Simulation summary

Within DFT-PBEsol, randomly distributed Rh vacancies in RhSi (rhodium silicide) (Pnma) (12% of Rh sites, equivalent to 6.0 per 100 total lattice sites) is found to have a closest Rh···Rh contact of 2.81 angstrom, a minimum Rh–Si nearest-neighbor distance of 2.31 angstrom and a closest Si···Si contact of 2.43 angstrom.